formula; space group; case; functional; result
ScCo; Pm-3m; -; PBEsol+DMFT; "largest lasting moment of a d shell in the paramagnet 0.179 μB; largest instantaneous moment of a d shell 1.354 μB"
TaMoW2B2; Cmmm; -; PBEsol+DMFT; "largest lasting moment of a d shell in the paramagnet 0.063 μB; largest instantaneous moment of a d shell 1.721 μB; mass enhancement of the quasiparticles 1.032"
Ta2MoCrN4(11-20); P-6m2; slab thickness = 4.2 Å; PBEsol+DMFT; "largest lasting moment of a d shell in the paramagnet 1.005 μB; largest instantaneous moment of a d shell 2.122 μB; mass enhancement of the quasiparticles 1.363"
ilmenite-type NaMnCl3; -; -; PBEsol+DMFT; "largest lasting moment of a d shell in the paramagnet 4.880 μB; largest instantaneous moment of a d shell 4.892 μB"
Co2CdSi; Cmmm; -; PBEsol+DMFT; "largest lasting moment of a d shell in the paramagnet 0.192 μB; largest instantaneous moment of a d shell 1.331 μB; mass enhancement of the quasiparticles 1.495"
FeRhPdZn; F-43m; -; PBEsol+DMFT; "largest lasting moment of a d shell in the paramagnet 2.884 μB; largest instantaneous moment of a d shell 3.008 μB"
IrCo11; P-6m2; point defect Rh_Co (site 3 of 6), dopant: Rh, 9.09%; PBEsol+DMFT; "largest lasting moment of a d shell in the paramagnet 0.762 μB; largest instantaneous moment of a d shell 1.629 μB"
MnBr2; P63mc; neutral Mn vacancy, 24-atom cell; PBEsol+DMFT; "largest lasting moment of a d shell in the paramagnet 4.868 μB; largest instantaneous moment of a d shell 4.881 μB"